DFT results

| formula | symmetry | system | functional | result |
|---|---|---|---|---|
| HfGa2Al | I4/mmm | on the lattice of TaGa2Al | HSE06 | calculated band gap 0.0 eV |
| CdAg2SiSe4 | I-42m, No. 121 | +0.5% strain applied along the [001] axis | HSE06 | mean transverse strain -0.192 % |
| MgSc2Sn | P4/mmm | - | LDA | volume 21 Å³/atom |
| RbKNaP | P63mc | - | PBEsol | elastic Debye temperature 216.9 K |